[r2SCAN meta-GGA] zircon (ZrSiO4), migration of the S_O–v_O pair, path: the lowest for long-range travel, charge +2 (remark: not checked against measurements): migration barrier at a hydrostatic volume change of -1.5% = 2.588 eV, migration barrier at a hydrostatic volume change of +1.5% = 2.396 eV, migration barrier at -2% biaxial strain in the (001) plane = 2.480 eV, migration barrier at +2% biaxial strain in the (001) plane = 2.438 eV, migration barrier at -1% strain under uniaxial stress along [100] in the most favourable orientation = 2.388 eV, migration barrier at +1% strain under uniaxial stress along [100] in the most favourable orientation = 2.389 eV
[r2SCAN meta-GGA] wurtzite gallium nitride [P63mc], molybdenum interstitial migration, path: the lowest for long-range travel within one plane, charge +3 (remark: a change of spin could lower the barrier; the supercell may bias an open shell's anisotropy; not checked against measurements): migration barrier at a hydrostatic volume change of -1.5% = 1.888 eV, migration barrier at a hydrostatic volume change of +1.5% = 1.756 eV, migration barrier at -2% biaxial strain in the (001) plane = 1.826 eV, migration barrier at +2% biaxial strain in the (001) plane = 1.786 eV, migration barrier at -1% strain under uniaxial stress along [100] in the most favourable orientation = 1.823 eV, migration barrier at +1% strain under uniaxial stress along [100] in the most favourable orientation = 1.815 eV
[r2SCAN meta-GGA] hafnon (hafnium silicate), nickel interstitial migration, path: the lowest for long-range travel along one line, charge +2 (remark: the supercell may bias an open shell's anisotropy; a doubtful electronic state; not checked against measurements): migration barrier at a hydrostatic volume change of -1.5% = 0.846 eV, migration barrier at a hydrostatic volume change of +1.5% = 0.745 eV, migration barrier at -2% biaxial strain in the (001) plane = 0.974 eV, migration barrier at +2% biaxial strain in the (001) plane = 0.600 eV, migration barrier at -1% strain under uniaxial stress along [100] in the most favourable orientation = 0.884 eV, migration barrier at +1% strain under uniaxial stress along [100] in the most favourable orientation = 0.795 eV
[r2SCAN meta-GGA] sinoite (disilicon dinitride oxide), zirconium interstitial migration, path: the lowest for long-range travel along one line, charge +2 (remark: the supercell may bias an open shell's anisotropy; not checked against measurements): migration barrier at a hydrostatic volume change of -1.5% = 1.271 eV, migration barrier at a hydrostatic volume change of +1.5% = 1.183 eV, migration barrier at -2% biaxial strain in the (001) plane = 1.379 eV, migration barrier at +2% biaxial strain in the (001) plane = 1.062 eV, migration barrier at -1% strain under uniaxial stress along [100] = 1.242 eV, migration barrier at +1% strain under uniaxial stress along [100] = 1.215 eV
[r2SCAN meta-GGA] zinc-blende AlAs [F-43m], Sn migration by the interstitial mechanism, path: the lowest for long-range travel, charge +2 (remark: a rival form or path lies close; not checked against measurements): migration barrier at a hydrostatic volume change of -1.5% = 0.951 eV, migration barrier at a hydrostatic volume change of +1.5% = 0.950 eV, migration barrier at -2% biaxial strain in the (001) plane in the most favourable orientation = 0.841 eV, migration barrier at +2% biaxial strain in the (001) plane in the most favourable orientation = 0.892 eV, migration barrier at -1% strain under uniaxial stress along [110] in the most favourable orientation = 0.906 eV, migration barrier at +1% strain under uniaxial stress along [110] in the most favourable orientation = 0.884 eV
[DFT (PBEsol)] α-Ti [P63/mmc], Ta migration by the vacancy mechanism, path: the lowest for long-range travel, on Ti's site, paired with a vacancy of Ti (remark: a rival form or path lies close; this method missed its lab check): migration barrier at a hydrostatic volume change of -1.5% = 0.448 eV, migration barrier at a hydrostatic volume change of +1.5% = 0.514 eV, migration barrier at -2% biaxial strain in the (001) plane = 0.411 eV, migration barrier at +2% biaxial strain in the (001) plane = 0.530 eV, migration barrier at -1% strain under uniaxial stress along [100] in the most favourable orientation = 0.451 eV, migration barrier at +1% strain under uniaxial stress along [100] in the most favourable orientation = 0.484 eV
[r2SCAN meta-GGA] zincblende gallium arsenide, chlorine interstitial migration, path: the lowest for long-range travel, charge -1 (remark: this method missed its lab check): migration barrier at a hydrostatic volume change of -1.5% = 0.838 eV, migration barrier at a hydrostatic volume change of +1.5% = 0.797 eV, migration barrier at -2% biaxial strain in the (001) plane in the most favourable orientation = 0.805 eV, migration barrier at +2% biaxial strain in the (001) plane in the most favourable orientation = 0.760 eV, migration barrier at -1% strain under uniaxial stress along [110] in the most favourable orientation = 0.774 eV, migration barrier at +1% strain under uniaxial stress along [110] in the most favourable orientation = 0.750 eV